{"formula": "Zn2Al3CrO8", "sg": "R-3m", "xc": "HSE06 hybrid DFT", "formation energy [eV/atom]": -2.62}
{"formula": "NdMnO4", "sg": "P2_1/c", "xc": "r2SCAN meta-GGA", "mean surface energy of the equilibrium shape [J/m²]": 0.67, "share of the equilibrium shape on its main form of face [%]": 46, "flatness of the equilibrium shape": 1.09, "elongation of the equilibrium shape": 1.48, "sphericity of the equilibrium shape": 0.862, "formation energy of a 5 nm particle [eV per atom]": -2.517}
{"formula": "BaAl2Te2Se2", "sg": "Cccm", "xc": "r2SCAN+rVV10", "shear modulus [GPa]": 15, "Young's modulus [GPa]": 38}
{"formula": "OsSbTe", "sg": "P2_1/c", "xc": "r2SCAN+rVV10", "shear modulus [GPa]": 92, "Young's modulus [GPa]": 225}
{"formula": "HoFe2Ge2 (103) surface", "sg": "I4/mmm", "xc": "r2SCAN meta-GGA", "adsorption energy of whole H2O in r2SCAN [eV]": -0.86}
{"formula": "La3Ga5ZrO14", "sg": "P321", "case": "(11-21) surface", "xc": "r2SCAN meta-GGA", "surface energy [J/m2]": 1.07}
{"formula": "Rb3SmF6", "sg": "P2_1/c", "xc": "HSE06 hybrid DFT", "remark": "4f levels left out", "calculated band gap [eV]": 8.34}
{"formula": "Y2TiO5", "sg": "Cmc21", "xc": "r2SCAN meta-GGA", "volume [Å³/atom]": 14.6}
{"formula": "SmTiGe", "sg": "P4/nmm", "xc": "r2SCAN meta-GGA", "elongation of the equilibrium shape": 1, "flatness of the equilibrium shape": 1.88, "share of the equilibrium shape on its main form of face [%]": 44.5, "mean surface energy of the equilibrium shape [J/m²]": 1.04, "formation energy of a 5 nm particle [eV per atom]": -0.576, "sphericity of the equilibrium shape": 0.85}
{"formula": "La2TiO5", "sg": "Pnma", "xc": "HSE06 hybrid DFT", "calculated band gap [eV]": 5.12}
{"formula": "Mg2GaCr3S8", "sg": "R-3m", "xc": "r2SCAN+rVV10", "elongation of the equilibrium shape": 1.06, "flatness of the equilibrium shape": 1, "mean surface energy of the equilibrium shape [J/m²]": 0.96, "formation energy of a 5 nm particle [eV per atom]": -1.043, "sphericity of the equilibrium shape": 0.94}
{"formula": "CdZr(AsO4)2", "sg": "I-4m2", "xc": "r2SCAN+rVV10", "density-of-states mass of the electrons [mₑ]": 0.43, "density-of-states mass of the holes [mₑ]": 3.21, "electrons' least distance to the next band, among the states near their edge [eV]": 0.99, "electron mass in the lightest direction [mₑ]": 0.40, "electron mass in the heaviest direction [mₑ]": 0.47, "distance from the electrons' edge to the other spin's [eV]": 0.00}